With PBEsol, we obtain for carbon at the coincidence-lattice interface of rhodium (111) with the nitrogen-terminated (0001) face of WC-type TaN (interfacial solute density of one atom per 1.00 nm², 16:13 surface cells in coincidence at 13.9°, TaN side strained by 1.5% and 1.5%) (remark: the same calculation in r2SCAN missed its lab check; an idealized interface, with no sites tried inside the TaN; the fracture surfaces are metastable) a change in Griffith work of interfacial separation per solute atom (Rice-Wang, negative if embrittling), solute on the rhodium fracture surface of -0.59 eV.

With r2SCAN+rVV10, we obtain for trifluoroacetylacetone (enol) adsorbed on a free monolayer of MoS2 (molecular adsorption, coverage 0.72 nm⁻²) an E<sub>def</sub>,surf of 0.00 eV, a molecular deformation energy on adsorption of 0.01 eV, an interaction energy of the deformed adsorbate and surface of -0.55 eV and an adsorption energy contribution from nonlocal vdW correlation of -0.41 eV.